When polar orthorhombic (Pca21) ZrO2 with Ge on 6.25% of the cation sites (clamped to the polar phase's (111) plane at -1% biaxial strain, in its own lowest orientation, one quasi-random Zr30Ge2O64 cell) is calculated with r2SCAN+rVV10, the average Bader charge per Ge atom is 2.52 e, the average Bader charge per Zr atom is 2.69 e and the average Bader charge per O atom is -1.34 e. We ran r2SCAN+rVV10 on Ge-alloyed polar Pca2₁ Hf0.5Zr0.5O2 with Ge on 6.25% of cation sites (epitaxial constraint: polar phase (001), biaxial strain 0%, orientation of lowest energy for this phase, 1 SQS, Hf15Zr15Ge2O64) and found that its average Bader charge per Ge atom is 2.52 e, its average Bader charge per Hf atom is 2.73 e, its average Bader charge per Zr atom is 2.69 e and its average Bader charge per O atom is -1.35 e.